Task: estimate the PET-OMAD-S (machine-learned potential) result for ordered Hf0.25Zr0.25Ti0.5O2 (space group Pm, monoclinic) (-1% [001] uniaxial strain).
Answer: energy difference ΔE with respect to the unstrained lattice 0.207 meV/atom and uniaxial stress (tension positive) -0.303 GPa

Task: estimate the MEAM (force field) result for CsCl-type MnNi (biaxially strained by +1.2% in the (110) plane) (remark: not the ground state).
Answer: energy difference ΔE with respect to the unstrained lattice 2.311 meV/atom and mean in-plane stress σ∥ (positive = tensile) 2.556 GPa